DFT results

| Formula | System | Functional | Remark | Result |
|---|---|---|---|---|
| amorphous TiO2 surface bearing 4.1 OH groups per nm² | reaction O-[C6H11]* + HfCl4 → O-HfCl3* + [C6H11]Cl at a full inhibitor layer of 3-hexyne (bound by hexyne + H* → C6H11*; 2.7 per nm²), slab cell with a surface area of 1.46 nm² | r²SCAN+rVV10 | not checked against measurements; an unconfirmed saddle; one patch of a glass that a learned potential made | ΔE‡ relative to the separated reactants 0.10 eV; activation barrier relative to the adsorbed state 2.02 eV |
| clean Cu(111) | reaction HfCp(NMe2)3 → C11H22HfN3* + H* (by C-H scission; HfCp(NMe2)3 = (cyclopentadienyl)tris(dimethylamido)hafnium) at a full inhibitor layer of methanesulfonic acid (bound by MeSO3H → CH3SO3* + ½ H2; 5.4 per nm²), slab cell with a surface area of 1.48 nm² | r²SCAN+rVV10 | not checked against measurements; a spectator ligand has slipped on or left its metal; an unconfirmed saddle; the inhibitors move aside, over an unknown barrier; the reference layer relaxed to a lower form | ΔE‡ relative to the separated reactants 1.05 eV; activation barrier relative to the adsorbed state 1.79 eV; increase in TS energy caused by the inhibitor, relative to the uninhibited surface, each at its best site 1.70 eV |
| amorphous SiO2 with 4.1 OH per nm² | reaction O-H* + RuO4 → O-RuO3(OH)* at a full inhibitor layer of methanesulfonic acid (bound by MeSO3H + OH* → CH3SO3* + H2O; 3.4 per nm²), 1.45 nm² cell | HSE06-D3(BJ)//r²SCAN+rVV10 | not checked against measurements; one patch of a glass that a learned potential made; the slab has a lower form | ΔE‡ relative to the separated reactants 1.70 eV; activation barrier relative to the adsorbed state 2.28 eV; increase in TS energy caused by the inhibitor, relative to the uninhibited surface, each at its best site 0.90 eV; final-state energy with products adsorbed, relative to reactants at infinite separation 1.61 eV |
| amorphous HfO2 with 6.7 OH per nm² | reaction [C6H6N]* + Ru(tmm)(CO)3 → [C6H6N]Ru(tmm)(CO)2* + CO (Ru(tmm)(CO)3 = tricarbonyl(trimethylenemethane)ruthenium) at a full inhibitor layer of aniline (bound by aniline + OH* → C6H6N* + H2O; 4.2 per nm²), less one molecule per cell,, 1.19 nm² cell | rev-vdW-DF2//r²SCAN+rVV10 | not checked against measurements; from a constrained structure, not a true saddle; one patch of a glass that a learned potential made | ΔE‡ relative to the separated reactants 2.07 eV; activation barrier relative to the adsorbed state 2.38 eV |
| clean Pt(111) | reaction MoCl5 → MoCl4* + Cl* at a full inhibitor layer of trimethoxy(propyl)silane (bound by Si(nPr)(OMe)3 → SiC6H15O3* + ½ H2; 1.8 per nm²), less one molecule per cell,, slab cell with a surface area of 1.67 nm² | optB88-vdW//r²SCAN+rVV10 | not checked against measurements; its electronic state is in doubt | ΔE‡ relative to the separated reactants -2.83 eV; activation barrier relative to the adsorbed state 0.19 eV; increase in TS energy caused by the inhibitor, relative to the uninhibited surface, each at its best site -0.49 eV; final-state energy with products adsorbed, relative to reactants at infinite separation -3.06 eV |
| noncrystalline Si3N4 having NH2 at 4.3 per nm² and NH at 4.3 per nm², plus the surface species produced by Mo(cht)(CO)3 → Mo(cht)(CO)2* + CO | reaction Mo(cht)(CO)2* + H2 → MoH(cht)(CO)2* + H* (with that H on an atom that held the fragment), slab cell with a surface area of 1.16 nm² | r²SCAN+rVV10 | not checked against measurements; a lower path may exist; its edge-sharing tetrahedra may be unusually reactive; one patch of a glass that a learned potential made; the reference surface relaxed to a lower form; the slab has a lower form | ΔE‡ relative to the separated reactants 0.95 eV |
| amorphous silicon oxycarbide with 9% C and no H (modelled as Si42C10O64) | reaction Si-C + NH3 → Si-NH2 + H-C of one molecule with one Si-C bond, at one 2.05 Å bond picked for a low transition state, with the attacked Si bonded to 2 O and 2 C, and the leaving C to 4 Si at angles of 100°, 101° and 113° to the bond | r²SCAN on r²SCAN+rVV10 geometries | barely checked against measurements; the glass is a bond-switching model; probably about 0.2 eV too low, to judge by coupled cluster on molecules | transition-state energy relative to the gas-phase molecule and pristine glass 0.51 eV; ΔE‡ relative to the molecule's lowest minimum beside the bond 0.95 eV |
| bare Mo(110) | reaction AcOH → C2H3O2* + H* (by C-H scission; AcOH = acetic acid), 1.12 nm² cell | optB88-vdW//r²SCAN+rVV10 | r2SCAN+rVV10 missed its lab check on barriers | ΔE‡ relative to the separated reactants -0.94 eV |
| amorphous WO3 with 4.1 OH/nm² (model of the native oxide on W) | reaction O-H* + Hf(NMe2)4 → O-Hf(NMe2)3* + HNMe2 (Hf(NMe2)4 = tetrakis(dimethylamido)hafnium) at a full inhibitor layer of trimethoxy(propyl)silane (bound by Si(nPr)(OMe)3 + H* → SiC5H13O2* + CH4O; 2.0 per nm²), less one molecule per cell,, slab cell with a surface area of 1.46 nm² | rev-vdW-DF2//r²SCAN+rVV10 | not checked against measurements; from a constrained structure, not a true saddle; one patch of a glass that a learned potential made | ΔE‡ relative to the separated reactants -0.42 eV; activation barrier relative to the adsorbed state 0.59 eV; increase in TS energy caused by the inhibitor, relative to the uninhibited surface, each at its best site 0.68 eV |
| hydroxylated m-ZrO2(-111), bridging OH coverage 4.5 nm⁻² | reaction O-H* + MoO2Cl2 → O-MoO2Cl* + HCl at a full inhibitor layer of acetylacetone (enol) (bound by Hacac + OH* → C5H7O2* + H2O; 3.0 per nm²), slab cell with a surface area of 1.33 nm² | r²SCAN+rVV10 | not checked against measurements | ΔE‡ relative to the separated reactants 0.28 eV; activation barrier relative to the adsorbed state 1.15 eV; increase in TS energy caused by the inhibitor, relative to the uninhibited surface, each at its best site 2.45 eV; final-state energy with products adsorbed, relative to reactants at infinite separation -0.61 eV; E(separated products) − E(separated reactants) -0.06 eV |
| amorphous Al2O3 surface bearing 7.2 OH groups per nm² | reaction O-[C4H12NSi]* + Mo(NtBu)2(NMe2)2 → O-Mo(NtBu)2(NMe2)* + [C4H12NSi]NMe2 (Mo(NtBu)2(NMe2)2 = bis(tert-butylimido)bis(dimethylamido)molybdenum) at a full inhibitor layer of bis(dimethylamino)dimethylsilane (bound by SiMe2(NMe2)2 + H* → SiC4H12N* + C2H7N; 1.8 per nm²), less one molecule per cell,, slab cell with a surface area of 1.11 nm² | r²SCAN+rVV10 | not checked against measurements; an unconfirmed saddle; one patch of a glass that a learned potential made; other bonds change too; the slab has a lower form | ΔE‡ relative to the separated reactants 0.35 eV |
| amorphous Ta2O5 with 4.7 OH per nm² | reaction O-[C3H9Si]* + MoO2Cl2 → O-MoOCl2(O[C3H9Si])* at a full inhibitor layer of (dimethylamino)trimethylsilane (bound by SiMe3(NMe2) + H* → SiC3H9* + C2H7N; 3.9 per nm²), 1.27 nm² cell | rev-vdW-DF2//r²SCAN+rVV10 | not checked against measurements; one patch of a glass that a learned potential made; the slab has a lower form | ΔE‡ relative to the separated reactants 2.08 eV; activation barrier relative to the adsorbed state 2.43 eV; final-state energy with products adsorbed, relative to reactants at infinite separation 0.59 eV |
| clean TiN(100) | reaction MoO2Cl2 → MoO2Cl* + Cl* at a full inhibitor layer of benzenethiol (bound by PhSH → C6H5S* + ½ H2; 2.8 per nm²), slab cell with a surface area of 1.78 nm² | optB88-vdW//r²SCAN+rVV10 | not checked against measurements; from a constrained structure, not a true saddle; the inhibitors move aside, over an unknown barrier | ΔE‡ relative to the separated reactants -2.23 eV; increase in TS energy caused by the inhibitor, relative to the uninhibited surface, each at its best site 1.25 eV |
| non-crystalline Al2SiO5 | reaction Al-O + H2O → Al-OH + H-O of one molecule with one Al-O bond, lowest obtained in a survey of bonds of the same type | PBE0-D3(BJ) on r²SCAN+rVV10 geometries | barely checked against measurements; a learned potential made the glass; probably about 0.2 eV too low, to judge by coupled cluster on molecules; the search is unsure in glasses with a metal; a higher saddle may lie on the way | transition-state energy relative to the gas-phase molecule and pristine glass -1.13 eV |
| OH-terminated wz-CoO(0001), 5.7 bridge-bonded OH per nm², a model for cobalt's native oxide | reaction HfCl4 → HfCl3* + Cl* at a full inhibitor layer of butanethiol (bound by BuSH + OH* → C4H9S* + H2O; 5.7 per nm²), slab cell with a surface area of 1.40 nm² | HSE06-D3(BJ)//r²SCAN+rVV10 | not checked against measurements; a structure isn't fully relaxed; from a constrained structure, not a true saddle | ΔE‡ relative to the separated reactants 2.68 eV; activation barrier relative to the adsorbed state 3.05 eV; increase in TS energy caused by the inhibitor, relative to the uninhibited surface, each at its best site 5.65 eV |
| low-k organosilicate glass (SiCOH) with a 1:1 CH3:Si ratio (Si22C22O33H66 supercell) | reaction Si-CH3 + HCl → Si-Cl + CH4 of one molecule with one Si-CH3 bond, single typical site: bond length 1.84 Å, Si under attack with 3 O and 1 C neighbors, departing C with 3 H and 1 Si neighbors and angles to the bond of 111°, 111° and 111° | PBE0-D3(BJ) on r²SCAN+rVV10 geometries | barely checked against measurements; the glass is a bond-switching model; probably about 0.2 eV too low, to judge by coupled cluster on molecules | transition-state energy relative to the gas-phase molecule and pristine glass 1.69 eV; ΔE‡ relative to the molecule's lowest minimum beside the bond 2.17 eV |